| Compound | Symmetry | Case | Method | Result | experiment |
|---|---|---|---|---|---|
| GeSiCSn | Pm | V_C^0 center (next to 1 Si), periodic cell with 32 atoms | HSEsol | near-Fermi-level density of states (DOS, window half-width ≈ 0.4 eV) 0.127 states/eV per atom | - |
| In4Ga2Te3Se3 | Cm | - | r2SCAN+D3(BJ) | harmonic average of the effective mass of holes over crystal directions 0.235 mₑ | - |
| (010) AgGaTe2 surface | P2_1/c | film 8.2 angstroms in thickness | HSE06 hybrid DFT | calculated band gap 2.0 eV | bulk AgGaTe2 (chalcopyrite, I-42d): band gap = 1.31 eV (300 K, direct) |
| (001) LuSn2 surface | Cmcm | film 8.5 angstroms in thickness | HSE06 hybrid DFT | near-Fermi-level density of states (DOS, window half-width ≈ 0.2 eV) 0.455 states/eV per atom | - |
| BaCo2N2 | I4/mcm | C substituting for N, 1 in 12 | r2SCAN meta-GGA | a-axis lattice constant 6.032 Å; c-axis lattice parameter 9.042 Å; mean distance between the dopant and its 3 nearest neighbours 1.800 Å; change in average atomic volume 0.507 % | - |
| L12 Fe3Ge | - | Ag_Ge center, 12.5% Ag doping | DFT (PBEsol) | a-axis lattice constant 3.602 Å; mean distance between the dopant and its 12 nearest neighbours 2.582 Å; change in average atomic volume 1.621 % | - |
| Fe3Co4 | I4/mmm | - | AM05 | near-Fermi-level density of states (DOS, window half-width ≈ 0.2 eV) 0.683 states/eV per atom; spin polarization P close to the Fermi level -58.69 %; largest local spin magnetic moment μ_spin 2.663 μ_B | - |
| Ga3P2As | C2/m | - | MACE-MPA-0 (machine-learned potential) | volume 22 Å^3/atom | - |